DFT results

Within rev-vdW-DF2//r2SCAN+rVV10, the reaction O-H* + Si2Cl6 → O-Si(SiCl3)Cl2* + HCl (first ligand exchange; SiCl3 = trichlorosilyl) on OH/NH-terminated β-Si3N4(0001) (6.0 and 6.0 nm⁻², respectively) (1.50 nm² cell) (remark: not checked against measurements) is found to have an E(separated products) − E(separated reactants) of -0.40 eV.
Within r2SCAN, the (Al_La + F_O) complex in hexagonal La2O3 (charge +1, on the O site with 6 La at 2.73 Å) (remark: such values missed their lab check) is found to have a mean initial-state O 1s binding energy shift of 2 atoms at 4.3 Å from the defect centre, relative to the pristine crystal of 0.04 eV.
a Ga vacancy near the interface of pseudomorphic Al0.25Ga0.75N on GaN(0001) (4.2 Å into the Al0.25Ga0.75N from interface 1, the Ga face, (0001), of GaN against Al0.25Ga0.75N, at a site bonded to 4 N) was studied in TASK (remark: one site in one model; shallow levels aren't counted; the defect moves or rebonds away from this site), where its energetically favoured charge state with EF at the top of the GaN valence band equals 3 e and its charge state with the lowest formation energy for EF at the CBM of GaN equals -3 e.
Within HSE06, a Te_O center in α-Al2O3 (net spin 1 μB at charge -1 and 0 μB at charge -2) (remark: one charge is never the lowest (negative U); such energies were too low in their lab check) is found to have an E_abs for electron photoemission to the conduction band from q = -2 (vertical) of 2.31 eV and a vertical optical emission energy, defect to valence band, charge -2 before capture of 5.80 eV.
Within PBEsol, rutile-phase TiO2 doped substitutionally with 1 Bi in place of Ti and interstitially with 1 H per 16 formula units (lowest arrangement found, stress-free, space group P1, the ideal rutile cell's axes a ≤ b) (remark: not checked against measurements; the rutile cell can't hold a distortion that may lower it; functionals disagree on how polar it is; undoped rutile TiO2 comes out much too soft; includes local shifts around the defects) is found to have a mean Ti polar displacement along the a axis of 0.033 angstrom, a b component of the average Ti polar displacement of 0.033 angstrom and a mean Ti polar displacement along the c axis of 0.030 angstrom.
Within a collision-limit estimate on ωB97M-V//PBE0-D3(BJ), the gas-phase reaction LaCp2(CF3) → LaCp2 + CF3 (remark: not checked against measurements) is found to have a log10 k∞ (s⁻¹), upper bound, 200 °C of -20.3, a log10 k∞ (s⁻¹), upper bound, 300 °C of -13.4 and a log10 k∞ (s⁻¹), upper bound, 400 °C of -8.5.
a shorted capacitor of polar (Pca21) Hf0.5Zr0.5O2 (001) between Mo(110) electrodes (8 cation planes thick, ordered alloy, bcc Mo strained to fit the film, abrupt single-domain model, polarization counted from cubic fluorite, with Ta in place of all the outermost cations and 1/2 O added for each outermost cation at its top interface, at the bottom electrode) was studied in r2SCAN+rVV10 (remark: this method missed its lab check; includes any change in the interface's bonding), where its electron barrier with polarization pointing away from the electrode minus that with it pointing toward the electrode equals 0.10 eV and its effective screening length equals 0.009 angstrom.
An ordered monolayer of the thiol C11H22S (R-SH → RS* + ½ H2, R = undec-10-enyl) on clean Ta(110) single-crystal surface (4.35 molecules per nm², 1 per cell) was studied in optB88-vdW on rev-vdW-DF2 geometries (remark: not checked against measurements), where its SAM formation energy per molecule vs the unfunctionalized surface and gas-phase precursor (negative if exothermic) equals -3.84 eV.
Within HSE06 on r2SCAN geometries, an H atom (of a hydroxyl; nearest O at 1.007 and 1.56 Å; its O has Ga at 1.89 Å (which has 4 O), Zn at 2.02 Å (4 O), Zn at 2.20 Å (5 O)) at interstitial H (charge +1; as a hydroxyl; nearest metals Ga at 2.4 Å, Zn at 2.5 Å, Zn at 2.5 Å, Ga at 2.6 Å and Ga at 2.8 Å) in amorphous ternary oxide containing gallium and zinc in a mole ratio of 5 to 1 (remark: such values missed their lab check, which had only other elements; a learned potential made the glass) is found to have a ²H quadrupole coupling constant C_Q of 0.173 MHz and an asymmetry parameter of the nuclear quadrupole interaction of 0.04.
Within transition-state theory on r2SCAN+rVV10, one adsorbed Au atom on an Ir(100) substrate (remark: this method missed its lab check on barriers) is found to have a k_hop per path along the easiest direction (T = 25 °C) of 150 s⁻¹, a k_hop per path along the easiest direction (T = 100 °C) of 16000 s⁻¹, a k_hop per path along the easiest direction (T = 250 °C) of 3.2e+06 s⁻¹ and a k_hop per path along the easiest direction (T = 400 °C) of 6.2e+07 s⁻¹.
Within HSE06 on r2SCAN geometries, an In atom (bonded to 5 O and 1 H; to 6 O without the defect; 2.07 Å from the defect) at an O vacancy holding one H (charge -1; as H on metal; the missing O was bonded to 3 In and 1 Ga; nearest metals In at 1.9 Å, Ga at 2.1 Å, In at 2.1 Å, In at 2.6 Å and In at 3.3 Å) in amorphous In-Ga oxide (In:Ga = 2:1) (remark: such values missed their lab check, which had only other elements; a learned potential made the glass; the structure isn't a minimum in HSE06; it may ionize in a larger cell; metals trap two of the electrons, and in HSE06 such forms are almost never as stable as charge +1) is found to have a ¹¹⁵In NQCC (C_Q) of -217 MHz.
Within PBEsol, the band of the bend of OH bonded to Si (the higher in wavenumber of 2 such; one mode per cell) at the reacting site after the step Mg-O-H* + Hf(NMe2)4 → Mg-O-Hf(NMe2)3* + HNMe2 (earlier: MgCp2 binds at O-H and loses Cp as CpH, then H2O replaces the grafted group's Cp with OH, releasing CpH) on α-cristobalite SiO2(101) with 4.9 single silanols per nm² (1.6 nm² cell) (remark: not checked against measurements; the product may have lower forms; rough, from few k-points) is found to have a sum of the two in-plane components of the infrared intensity per cell of 38 km/mol.
an extra Y atom in amorphous Cu50Ta50 (relaxed from the largest voids, mean over sites) was studied in RPBE on r2SCAN geometries (remark: not checked against measurements; a learned potential made the glass; other atoms move most in some hops), where its saddle-point energy of the lowest-barrier hop relative to bulk Y equals 2.40 eV.
N substituting for O near the a-Al2O3/a-InGa3Zn2O8 interface (6.3 Å into the amorphous InGa3Zn2O8 from interface 1, at a site bonded to 1 Ga + 2 In + 1 Zn) was studied in HSE06 (remark: one site in one model; a metastable level; the glass itself may hold the carrier; includes a wider rearrangement of the stack; a lower state of another sort isn't counted; not converged with the cell's size; an unsure charge correction; this method missed its lab check; includes rebonding), where its ε_vert(+5→+4) − E_VBM(a-InGa3Zn2O8) equals 2.91 eV, its E_relax after vertical transition (+5 → +4) equals 0.67 eV and its configuration-coordinate difference ΔQ between the +5 and +4 charge states equals 19.0 amu^½ Å.
the conversion of aqueous [Hg(NO3)(H2O)5]⁺ and NO3⁻ into dissolved [Hg(NO3)2(H2O)4] plus H2O (ligand, in any protonation state: nitrate) was studied in r2SCAN-D4/SMD//B3LYP-D4 with no outer waters (remark: the same calculation in ωB97M-V/SMD missed its lab check; the method's mean absolute error on like measurements is 10.1 log units), where its log₁₀ K_bind (25 °C) equals 1.8.
Within LC-ωPBE-D3(BJ)/SMD//B3LYP-D4, the aqueous oxidation of the Si-P bond of SiH2(OH)-PH2 (a cluster model of phosphorus-doped silicon) by H2O2 with HCl (3 further explicit waters, etchant at 1 mol/L, its parts already together, an alternative to the lowest path found, multistep oxidation) (remark: this method missed its lab check) is found to have a Δ‡G at 25 °C (greatest increase from the reactants or any preceding local minimum) of 115.6 kJ mol⁻¹.